Calculated properties

Crystal; Space group; Case; Method; Remark; Theoretical VBM–CBM gap [eV]
C2H6Se6; P2_1/c; ε = -1.5% along [010], all other strain components zero; PBE0; -; 2.0
TiGa7; Fm-3m; -; PBEsol+SOC; -; 0.0
CaB4O7; Cmcm; +3.6% (001) biaxial strain, out-of-plane dimension fixed; DD-r2SCANH; -; 10.0
Nb6Fe7; R-3m; pressurized to 2 GPa; HISS; -; 0.0
Ba2SnTe3; C2/c; -; hybrid DFT (HSE06); -; 2.3
ScYAl2N4; Cmmm; pressurized to 6 GPa; r2SCAN50; -; 4.7
MgZn4S3Se2; Imm2; -; hybrid DFT (HSE06); -; 3.0
Cu3AsS3Se; Cm; biaxial ε∥ = -0.75%, (010) plane; DFT (r2SCAN); -; 0.0
ZrGeO4; R-3m; on the lattice of ZrHfO4; DFT (r2SCAN); -; 1.6
CuGa2SiO6; P-6m2; -; DFT (LDA); -; 0.0
AgC6F5; Cmcm; +1.12% shear deformation between [001] and [100]; evGW@r2SCAN; -; 5.9
C20H14F4O4; P-1; pressurized to 2 GPa; PBEsol+D3(BJ); -; 2.3
Sc2Bi2TeSe; P4mm; biaxial ε∥ = -1%, (100) plane; HSE03; -; 0.0
SrMoWS6; C2/m; -; B3LYP; -; 1.5
In2Al4PSb5; Cm; -; mBJ; -; 1.0
Zr2Co2Sn; P4/mbm; +1.5% uniaxial strain along [001]; BEEF-vdW; -; 0.0
In3Au2P5; P4/mmm; on the lattice of In3Ga2P5; DFT-PBEsol; -; 0.0
AgC5N6H3; P21/c; -; hybrid DFT (HSE06); -; 2.8
Zr2NiS4; Cm; -; hybrid DFT (HSE06); -; 0.8
CdHgZn2S4; Pm; constrained to the CdHgZn2Se4 lattice; GW (G0W0 from PBEsol); -; 1.3
Sc3Au4; I4/mmm; on the lattice of Sc3Cu4; BLYP; -; 0.0
C6H9N3S2; P21; -; HSE06+D3; -; 2.9
Cd5ZnSSe5; P3m1; -; TM; -; 0.8
W3MoSe6Te2; Pmm2; -; r2SCAN+rVV10; -; 0.9
C5H5NTe3; P-1; -; r2SCAN+D3(BJ); -; 0.5
InGa3As2Sb2; Pmm2; -; hybrid DFT (HSE06); -; 0.3
Pt5SnSb; P4/mmm; pressurized to 12 GPa; DFT (LDA); -; 0.0
CrMnIrNi; Pmmm; -; DFT-PBEsol; "not the ground state; doubtful"; 0.0
BeZn6S7; R3m; -; hybrid DFT (HSE06); -; 3.6
Na4BaAs2; R-3m; biaxial ε∥ = +3%, (10-10) plane; HSE12; -; 1.2
GeAs4S7; P-3m1; on the lattice of GeSb4S7; DFT (LDA); doubtful: the gap is so narrow that the bands may be crossed or inverted; 0.1
C6H18Cr2N12; R-3; uniaxially strained by +0.8% along [1-100]; rVV10; -; 1.9